Simulation summary

* ytterbium platinum germanide YbPtGe (space group Pnma), (010) surface, 8.7 Å film: DFT (PBEsol) surface formation energy 1.38 J m-2
* lanthanum nickel phosphide LaNi₈P₂ (space group C2/m): DFT (PBEsol) average DOS within approximately ±0.4 eV of the Fermi level 0.770 states/eV per atom
* KNaZn3O4 (space group Cm), neutral Na-on-Zn antisite (site 2 of 3), 27-atom cell, from the pure elements: hybrid DFT (HSE06) (remark: doubtful: it includes the strain energy of another functional's geometry) formation energy 2.04 eV
* calcium lanthanum sulfide CaLaS₂, (110) film, about 12 Å thick ({100} on the underlying cubic axes), with Mg for the outermost Ca: PBEsol+SOC average DOS within approximately ±0.2 eV of the Fermi level 0.408 states/eV per atom
* Nb₂Mo₈CuPtAl₄ (space group Cm): PET-OMAD-S (machine-learned potential) modulus of rigidity (Hill average) 88.97 GPa, VRH-averaged elastic modulus E 232.7 GPa, highest Γ-point phonon frequency of the simulation cell 373.7 cm⁻¹, mixing enthalpy with respect to Pm NbMo₄CuAl₂ and Pm NbMo₄PtAl₂ -5.752 meV atom⁻¹, ν_VRH 0.308, isotropic aggregate V_P 5.945 km s⁻¹
* WP2 (space group C2/m), N substituting for P (6-fold site), 1 in 24: DFT (PBEsol) average DOS within approximately ±0.4 eV of the Fermi level 0.314 states/eV per atom
* Pt-Au compound Pt₅Au (space group P4/mmm), Ni_{Pt} (site 3 of 3), 20% Ni: DFT (r2SCAN) a-axis lattice constant 2.776 Å, unit-cell parameter c 11.63 Å, mean dopant–neighbour distance over the 12 closest atoms 2.653 Å, per-atom volume change ΔV/V_0 -4.477 %
* Sc-Ti-Co compound ScTiCo₂ (space group P4/mmm), (110) surface, 6.3 Å film: DFT (PBEsol) surface formation energy 1.94 J m-2
* Ti-Mo-Zn compound Ti₃Mo₂Zn (space group P4/mmm), (101) surface, 6.0 Å film: AM05 electron work function 2.94 eV
* Mn-Co-Ni compound Mn₄Co₃Ni (space group P4/mmm), (110) surface, 6.0 Å film: hybrid DFT (HSE06) (remark: doubtful: it includes the strain energy of another functional's geometry) surface formation energy 1.37 J m-2
* scandium copper germanide ScCuGe (space group P-62m), (10-10) surface, 11.1 Å film: PET-OMAD-S (machine-learned potential) surface formation energy 1.77 J m-2
* ordered PtS₀.₇₅Se₁.₂₅ (space group Cm), sheet, 1 layer: optB88-vdW (remark: doubtful) E_vac − E_CBM 4.25 eV
* Sr2O5I (space group C2): vdW-DF2 (remark: doubtful: it includes the strain energy of another functional's geometry) ΔE_f -1.71 eV atom⁻¹
* ScPdSn (space group P-62c), neutral Sc-on-Pd antisite (10-fold site), 36-atom cell: hybrid DFT (HSE06) average DOS within approximately ±0.4 eV of the Fermi level 0.318 states/eV per atom
* Mg-Ti-Cu-In compound MgTiCu₄In₂ (space group P4/mmm), Hf_{Ti}, 1 in 4: r2SCAN+SOC average DOS within approximately ±0.4 eV of the Fermi level 0.323 states/eV per atom
* ZnWO4 (space group P2/c), H substituting for O (3-fold site), 1 in 16: hybrid DFT (HSE06) calculated max. energy gap near E_F 2.902 eV, calculated occupied-unoccupied gap 1.426 eV, M_tot per cell 1 Bohr magnetons, largest atomic spin magnetic moment 0.415 Bohr magnetons
* BaSrSbCl (space group R3m): hybrid DFT (HSE06) orientationally averaged effective hole mass (harmonic average) 0.624 m_e, modulus of rigidity (Hill average) 6.46 GPa, VRH-averaged elastic modulus E 17.63 GPa, single-crystal elastic constant C11 40.24 GPa, single-crystal elastic constant C12 21.57 GPa, single-crystal elastic constant C13 14.22 GPa
* Ta-Ir-Rh compound TaIrRh (space group P6₃/mmc): DFT (PBEsol) average DOS within approximately ±0.4 eV of the Fermi level 0.637 states/eV per atom
* Zr-Nb-Pd compound Zr₂Nb₂Pd (space group I4/mmm), (101) surface, 9.8 Å film: DFT (PBEsol) electron work function 3.38 eV
* hafnium selenide HfSe (space group I4₁md): r2SCAN0 calculated max. energy gap near E_F 0.744 eV, calculated occupied-unoccupied gap 0.744 eV
* PtNi3Si4 (space group P21/m), (010) surface, 8.5 Å film: vdW-DF-cx electron work function 4.65 eV
* UO₂Br (space group Cmcm): TASK largest atomic spin magnetic moment 1.177 Bohr magnetons
* Ta-Pt compound Ta₅Pt (space group C2/m), (110) surface, 12.7 Å film: DFT (r2SCAN) average DOS within approximately ±0.2 eV of the Fermi level 0.705 states/eV per atom
* barium strontium aluminum oxide Ba₂SrAlO (space group P4/mmm): hybrid DFT (HSE06) average DOS within approximately ±0.4 eV of the Fermi level 0.509 states/eV per atom, modulus of rigidity (Hill average) 21.80 GPa, VRH-averaged elastic modulus E 54.12 GPa, highest Γ-point phonon frequency of the simulation cell 245.3 cm⁻¹, ν_VRH 0.241, isotropic aggregate V_P 3.846 km s⁻¹